{"formula": "C5H11NO2", "sg": "P21/c", "case": "at 4 GPa", "xc": "LDA", "remark": "doubtful", "directional harmonic mean hole mass ⟨1/mh*⟩⁻¹ [m_0]": 3.139}
{"formula": "MgLa2TiO6", "sg": "R-3", "xc": "vdW-DF-cx", "directional harmonic mean hole mass ⟨1/mh*⟩⁻¹ [m_0]": 1.099}
{"formula": "Sr2ErPt4Ga3", "sg": "P-4m2", "xc": "PET-OMat-S (machine-learned potential)", "ΔHf [eV/atom]": -0.90}
{"formula": "ZrTi4N5", "sg": "I4/mmm", "xc": "r2SCAN", "ρ [g/cc]": 5.802, "average nearest-neighbor distance ⟨dNN⟩ [Å]": 2.097, "lattice constant a [Å]": 3.058, "c-axis length [Å]": 21.59, "average of the 6 shortest interatomic distances from the Zr site [Å]": 2.191}
{"formula": "MgPb4SSe4", "sg": "I4/m", "case": "-1% biaxial strain in the (001) plane", "xc": "PBEsol", "CBM effective mass [m_0]": 0.19}
{"formula": "rock-salt titanium carbide", "xc": "PBEsol+DMFT", "largest screened d-shell local moment in the paramagnetic phase [μB]": 0.031, "maximum short-time (τ = 0) d-shell moment [μB]": 1.484, "quasiparticle mass renormalisation": 1.037}
{"formula": "CaOsF6", "sg": "R-3m", "xc": "SevenNet-0 (machine-learned potential)", "ΔHf [eV/atom]": -2.39}
{"formula": "TiSiC2", "sg": "P63mc", "xc": "PET-OMat-S (machine-learned potential)", "min. optical phonon freq. at Γ (imag. as negative) [cm-1]": 86.72}